Calculated properties

PBE-D3(BJ) gives ATS-type SiO2 at 265 K and 2 bar an energy relative to the quartz analog of 10.2 kJ/mol per T.